Q: What does r2SCAN give for the (001) face of VB (vanadium monoboride) in Pnma, #62 (t_film = 4.3 Å)?
A: The theoretical bandgap is 0.00 eV.
As measured, bulk VB (Cmcm) has a band gap of 0 eV (metallic, no gap).

Task: estimate the PBEsol result for the (11-20) surface of InBiTe2 in R3m (11.0 Å film).
Answer: CBM depth below vacuum 3.93 eV

Task: estimate the r2SCAN result for lanthanum incorporated on the strontium sublattice (4-fold site) in Sr₅Ge₃ in I4/mcm, #140 (5% La doping).
Answer: cell parameter a 8.138 Å, c-axis length 15.82 Å, mean distance between the dopant and its 4 nearest neighbours 3.201 Å and change in average atomic volume -0.448 %

Q: What does r2SCAN give for a neutral Ti-on-Ni antisite in HfTiNi2Cu2In2 in P-4m2 (32-atom cell)?
A: The N(E) within ~0.4 eV of E_F is 0.459 states/eV per atom, the spin polarisation of the electronic states near the Fermi level is -2.59 %, the total spin magnetic moment of the cell is 3.513 μ_B and the largest single-site spin moment (m_max) is 1.473 μ_B.

Task: estimate the PET-MAD-S 1.6 (machine-learned potential) result for TiSiC2 in Pmc21.
Answer: cell volume per atom 11.3 Å3/atom

Q: What does r2SCAN+SOC give for Hf3AuCu2Zn3 in P-62m?
A: The N(E) within ~0.2 eV of E_F is 0.533 states/eV per atom.

Q: What does rMS-RPBEl give for BaSrCd2Hg2 in Imm2 (remark: doubtful: it includes the strain energy of another functional's geometry)?
A: The ΔH_mix relative to BaSrHg₄ (F-43m) and BaSrCd₄ (F-43m) is -15.22 meV per atom.

Q: What does r2SCAN give for the (11-20) surface of Au2Cu2Sn3Bi in P3m1 (8.6 Å film)?
A: The avg. NN distance r_NN is 2.657 Å, the z_max − z_min of the slab's atomic positions is 6.813 Å and the smallest interatomic separation is 2.608 Å.

Q: What does PET-OMat-S (machine-learned potential) give for Zn₃Ni₆V₂Ta in Cmmm, #65?
A: The shear modulus (VRH average) is 73.48 GPa, the VRH Young's modulus is 193.3 GPa, the ω_max(Γ) of the simulation cell is 275.2 cm-1, the ΔH_mix relative to VNi₂Zn (P4/mmm) and TaNi₂Zn (P4/mmm) is -8.308 meV per atom, the Poisson's ratio (Hill) is 0.316 and the longitudinal sound velocity v_l (polycrystalline) is 5.418 km s⁻¹.

Q: What does r2SCAN give for a neutral Rh-on-Mn antisite in Ca2MnRh3 in R-3m (36-atom cell, from the pure elements) (remark: doubtful: it includes the strain energy of another functional's geometry)?
A: The formation energy is 0.11 eV.

Q: What does HSE06 give for iridium incorporated on the zirconium sublattice in AlB2-type zirconium boride in P6/mmm, #191 (1 out of 8) (remark: doubtful: it includes the strain energy of another functional's geometry)?
A: The substitution energy E_sub is 5.30 eV.

Q: What does HSE12 give for a two-dimensional crystal of PtTiSe₄ in C2/m, #12 (N = 3 layers) (remark: doubtful: this k-mesh is coarse for a metal)?
A: The E_vac − E_VBM is 5.89 eV.

Q: What does HSE06+D3(BJ) give for a two-dimensional crystal of BiTe₂ in C2/m, #12 (N = 3 layers)?
A: The CBM depth below vacuum is 3.82 eV.

Q: What does PBEsol give for ordered Ba₀.₅Ca₁.₅LaNbO₆ in Pm, #6?
A: The theoretical bandgap is 3.17 eV.

Task: estimate the PBEsol result for InMo₄GeC₂ in P-6m2, #187.
Answer: elastic stiffness constant C33 330.7 GPa, elastic stiffness constant C44 108.6 GPa, Poisson's ratio (Hill) 0.301, longitudinal sound velocity v_l (polycrystalline) 6.100 km s⁻¹, S-wave velocity of the polycrystalline material 3.255 km s⁻¹ and elastic-constant Debye temperature T_D 452.4 K

Q: What does PBEsol give for the (11-20) surface of PdZnF6 in R-3 (5.0 Å film)?
A: The E_surf is 0.72 J/m2.

Q: What does vdW-DF-cx give for Cu₄Pt₇ in P-1, #2 (remark: doubtful: it includes the strain energy of another functional's geometry)?
A: The heat of formation is -0.09 eV per atom.

Q: What does r2SCAN give for a neutral indium-on-iridium antisite in In₂PdIrBa in P4/nmm, #129 (30-atom supercell)?
A: The mean outward displacement of first-shell atoms from the defect site is 0.218 Å and the largest displacement magnitude among host-lattice atoms is 0.395 Å.

Q: What does HSE06 give for the (001) surface of MnP-type FeAs in Pnma (11.8 Å film) (remark: not the ground state; doubtful)?
A: The work function φ is 5.00 eV.

Task: estimate the r2SCAN+rVV10 result for a two-dimensional crystal of HfSnSe₃ in P2₁/m, #11 (number of layers: 1).
Answer: CBM depth below vacuum 4.77 eV

Task: estimate the HSEsol result for the ZnHg₂S₃(010) surface in Cmc2₁, #36 (t_film = 10.5 Å).
Answer: theoretical bandgap 1.71 eV

Task: estimate the r2SCAN result for the SnIn₂Ti₅(100) surface in I4/mmm, #139 (t_film = 8.3 Å).
Answer: work function φ 4.22 eV

Task: estimate the r2SCAN result for La6GeSe5 in C2/m.
Answer: heat of formation -2.10 eV per atom

Task: estimate the HISS result for lanthanum incorporated on the calcium sublattice in alpha-ThSi2-type calcium disilicide (1 out of 10).
Answer: N(E) within ~0.4 eV of E_F 0.218 states/eV per atom